Simulation summary

1. hydrogen–oxygen-vacancy complex in the vicinity of the Si(001)–SiO2 interface, within non-crystalline SiO2, 5.3 Å from interface no. 1: DFT-HSE06 (remark: one site in one model) integrated spin density in charge state -1 0.00 μB, d(H–Si), shortest bond of the H atom, q = -1 1.572 Å, IAO charge of the H atom, charge state -1 -0.32 e
2. silicon on the aluminum site near the interface of a-Al2O3 on a-SiO2, 0.1 Å from interface 2 in a-Al2O3, coordinated by 4 O: DFT-HSE06 (remark: one site in one model) integrated spin density in charge state +1 0.00 μB, d(Si–O), shortest bond of the Si atom, q = +1 1.570 Å, IAO charge of the Si atom, charge state +1 1.80 e
3. O vacancy with 2 of its neighboring O swapped for 2 N, near the a-SiO2/a-InGaZnO4 interface, within non-crystalline SiO2, 0.3 Å from interface no. 1: DFT-HSE06 (remark: one site in one model) integrated spin density in charge state -1 1 μB, Hirshfeld spin population of the most spin-polarized atom, Si, charge state -1 0.26 μB
4. N on O's site near the interface of amorphous HfO2 on amorphous InGaZn4O7, 0.7 Å into the amorphous HfO2 from interface 2, at a site bonded to 3 Hf: DFT-HSE06 (remark: one site in one model) integrated spin density in charge state +1 0.00 μB, d(N–O), shortest bond of the N atom, q = +1 1.457 Å, IAO charge of the N atom, charge state +1 -0.57 e
5. one Br atom on a suspended h-BN monolayer with a B-centred tetravacancy (the B and its three nearest neighbours removed), at the transition state for permeation: HSE06-D3(BJ) on r2SCAN+rVV10 geometries (remark: bonds of the sheet break open) magnetic moment from the integrated net spin density 1 μB, computed Γ-point band gap (68-atom sheet supercell) 0.79 eV
6. N on Si's site near the interface of SiO2 on the polar faces of 4H-SiC, 0.6 Å into the 4H-SiC from interface 2, the C face, (000-1), of 4H-SiC against SiO2, at a site bonded to 4 C: DFT-HSE06 (remark: one site in one model) integrated spin density in charge state +3 0.00 μB, d(N–C), shortest bond of the N atom, q = +3 1.231 Å, IAO charge of the N atom, charge state +3 -0.04 e
7. Si vacancy near the interface of an Al2O3 layer on 4H-SiC(0001), Al2O3/4H-SiC(0001) (Si-face), interface 1, depth 0.8 Å in the 4H-SiC, coordinated by 3 C + 1 O: DFT-HSE06 (remark: one site in one model; the defect moves or rebonds away from this site) integrated spin density in charge state -4 0.00 μB, smallest O-C spacing across the vacancy for defect charge -4 2.95 Å
8. V_Si plus added H close to the interface between HfSiO4 and Si(001), depth 3.1 Å in the Si, upper (001) face against HfSiO4, interface 1: DFT-HSE06 (remark: one site in one model; its depth differs with its charge) integrated spin density in charge state +1 0.00 μB, d(H–Si), shortest bond of the H atom, q = +1 1.490 Å, IAO charge of the H atom, charge state +1 -0.04 e
9. oxygen-vacancy–sulfur complex near the interface of an amorphous HfO2 film on amorphous InGa3Zn2O8, within non-crystalline HfO2, 0.2 Å from interface no. 1: DFT-HSE06 (remark: one site in one model; the passivant doesn't stay bonded at the defect) integrated spin density in charge state +5 1 μB, d(S–O), shortest bond of the S atom, q = +5 1.510 Å, IAO charge of the S atom, charge state +5 1.20 e, Hirshfeld spin population of the most spin-polarized atom, S, charge state +5 0.53 μB
10. oxygen-vacancy–nitrogen complex near the interface of an amorphous ZrO2 film on amorphous Al2O3, within non-crystalline Al2O3, 0.1 Å from interface no. 1: DFT-HSE06 (remark: one site in one model) integrated spin density in charge state +3 0.00 μB, d(N–O), shortest bond of the N atom, q = +3 1.387 Å, IAO charge of the N atom, charge state +3 -0.15 e
11. O-vacancy defect near the SiO2/Si0.25Ge0.75(001) interface, Si0.25Ge0.75 strain-free, 4.0 Å from interface 1 in a-SiO2, coordinated by 2 Si: DFT-HSE06 (remark: one site in one model) integrated spin density in charge state +2 0.00 μB, d_min(Si–Si) across the vacancy, q = +2 4.88 Å
12. Au on Si's site near the interface of pseudomorphic Si0.75Ge0.25 on Si(001), 2.1 Å into the Si0.75Ge0.25 from interface 1, at a site bonded to 4 Si: DFT-HSE06 (remark: one site in one model) integrated spin density in charge state +1 0.00 μB, d(Au–Si), shortest bond of the Au atom, q = +1 2.429 Å, IAO charge of the Au atom, charge state +1 0.61 e
13. O vacancy with 2 N in place of 2 O beside it near the interface of orthorhombic Hf0.5Zr0.5O2(100) on amorphous SiO2, within orthorhombic-phase Hf0.5Zr0.5O2 at a distance of 0.3 Å from interface 1: DFT-HSE06 (remark: one site in one model; the defect moves or rebonds away from this site) integrated spin density in charge state +1 1 μB, Hirshfeld spin population of the most spin-polarized atom, N, charge state +1 0.71 μB
14. regular Sn-Al bond with added F near the interface of amorphous Al2O3 on SnO(001), SnO side of interface 1, d = 0.7 Å: HSE06+D3(BJ) (remark: one site in one model) integrated spin density in charge state +1 0.00 μB, d(F–Al), shortest bond of the F atom, q = +1 1.747 Å, IAO charge of the F atom, charge state +1 -0.50 e
15. an O vacancy near the interface of Hf0.5Zr0.5O2/SiO2 on Si(001), 1.7 Å into the amorphous Hf0.5Zr0.5O2 from interface 2, the first interface of SiO2 with Hf0.5Zr0.5O2, at a site bonded to 3 Hf: DFT-HSE06 (remark: one site in one model) integrated spin density in charge state 0 0.00 μB, d_min(Hf–Hf) across the vacancy, q = 0 3.15 Å
16. Se vacancy decorated with N near the amorphous Al2O3/monolayer WSe2 interface, 1.6 Å from interface 1 in monolayer WSe2: HSE06+D3(BJ) (remark: one site in one model) integrated spin density in charge state 0 1 μB, d(N–W), shortest bond of the N atom, q = 0 1.994 Å, IAO charge of the N atom, charge state 0 -0.67 e, Hirshfeld spin population of the most spin-polarized atom, N, charge state 0 0.24 μB